DFT results

Within r2SCAN, an O atom (bonded to 3 In; 2.98 Å from the defect) at an O vacancy (charge 0; the missing O was bonded to 2 In and 2 Zn; nearest metals Zn at 1.5 Å, Zn at 1.9 Å, In at 1.9 Å, In at 2.4 Å and Ga at 3.5 Å) in amorphous InGaZnO4 quenched at 270 K/ps (remark: not checked against measurements; a learned potential made the glass; with the core hole its sign may differ) is found to have an O 1s binding energy shift in the initial-state approximation, relative to the O mean in the pristine film of -0.47 eV and a ΔE_B(O 1s, initial state) with respect to the same site in the defect-free cell of 0.13 eV.